Simulation summary

At the r2SCAN and HSE06 level, AgMg2WO6 (P1) shows a static k value of 21.3.